Within LAK on r2SCAN geometries, Si3Ge (P-4m2) with B on 1.04% of the Si sites (3.8×10²⁰ cm⁻³) (ordered alloy, periodic array of neutral dopants, site beside 4 Si, at the undoped r2SCAN lattice, site symmetry -42m, no spin-orbit coupling) (remark: not checked against measurements; another form is close in energy, and other methods may prefer it) is found to have a scattering potential of the dopant for valence band holes (product of cell volume and r.m.s. matrix element, wave vector change 0.49 Å⁻¹, 0.25 eV from the band edge) of 15 eV Å³. Within HSE06 on r2SCAN geometries, Tl-doped 4H-SiC (P6₃mc, 1.56% of C sites substituted, 7.6×10²⁰ cm⁻³) (periodic array of neutral dopants, site beside 4 Si (hexagonal), at the undoped r2SCAN lattice, site symmetry 3m, no spin-orbit coupling) (remark: not checked against measurements; another form is close in energy, and other methods may prefer it) is found to have a scattering potential of the dopant for valence band holes (product of cell volume and r.m.s. matrix element, wave vector change 0.59 Å⁻¹, 0.14 eV from the band edge) of 110 eV Å³. HfS2:N (space group P-3m1) with N substituting 2.08% of S, [N_S] = 6.2×10²⁰ cm⁻³ (bulk layered crystal, periodic array of neutral dopants, at the undoped r2SCAN+rVV10 lattice, no spin-orbit coupling) was studied in HSE06 on r2SCAN+rVV10 geometries (remark: not checked against measurements), where its scattering potential of the dopant for valence band holes (product of cell volume and r.m.s. matrix element, wave vector change 0.58 Å⁻¹, 0.04 eV from the band edge) equals 36 eV Å³. Within TASK on r2SCAN geometries, Cd-substituted AlSb (F-43m, 3.12% Cd occupancy on the Al site, 5.4×10²⁰ cm⁻³) (periodic array of neutral dopants, at the undoped r2SCAN+rVV10 lattice, no spin-orbit coupling) (remark: not checked against measurements) is found to have a scattering potential of the dopant for valence band holes (product of cell volume and r.m.s. matrix element, wave vector change 0.51 Å⁻¹, 0.21 eV from the band edge) of 110 eV Å³. GaAs (F-43m) with Mn on 3.12% of the Ga sites (6.9×10²⁰ cm⁻³) (periodic array of neutral dopants, at the undoped r2SCAN lattice, site symmetry -43m, no spin-orbit coupling) was studied in TASK on r2SCAN geometries (remark: not checked against measurements), where its scattering potential of the dopant for valence band holes (product of cell volume and r.m.s. matrix element, wave vector change 0.55 Å⁻¹, 0.27 eV from the band edge) equals 97 eV Å³. Within HSE06 on r2SCAN geometries, CdTe (F-43m) with As on 3.12% of the Te sites (4.5×10²⁰ cm⁻³) (periodic array of neutral dopants, at the undoped r2SCAN+rVV10 lattice, no spin-orbit coupling) (remark: not checked against measurements) is found to have a scattering potential of the dopant for valence band holes (product of cell volume and r.m.s. matrix element, wave vector change 0.48 Å⁻¹, 0.18 eV from the band edge) of 80 eV Å³.